thermal (non-plasma) ALD of MoSi2 on the Mo/Si-terminated tetragonal MoSi2(110) surface, MoBr4 first, then Si3H8, doses: 10 Pa for 2 s then 100 Pa for 10 s, with 5 s purges by a mean-field microkinetic model on RPBE//rev-vdW-DF2 (worse than guessing on published processes) (remark: this model missed its lab check; growth from the precursor alone may be false; self-limited growth) => net Mo growth per cycle (200 °C) 0.91 atoms/nm², net Si growth per cycle (200 °C) 1.8 atoms/nm²